a shorted capacitor of wurtzite Ga0.67Sc0.33N (0001) between B-ended ZrB2(0001) electrodes, 8 cation planes thick, ordered alloy with zigzag chains of the rarer cation, AlB2-type ZrB2 strained to fit the film, abrupt single-domain model / r2SCAN+rVV10 (remark: this method missed its lab check; includes any change in the interface's bonding) / change in the electron barrier on polarization switching (pointing away from the electrode minus toward it): -0.99 eV / effective screening length: -0.036 Å
a shorted capacitor of polar (Pca21) Hf0.5Zr0.5O2 (111) between Rh(111) electrodes, 6 cation planes thick, ordered alloy, fcc Rh strained to fit the film, abrupt single-domain model, polarization counted from cubic fluorite, with 1 O removed for each outermost cation at its top interface, at the bottom electrode / PBEsol on r2SCAN+rVV10 geometries (remark: the same calculation in r2SCAN+rVV10 missed its lab check; includes any change in the interface's bonding) / change in the electron barrier on polarization switching (pointing away from the electrode minus toward it): -0.16 eV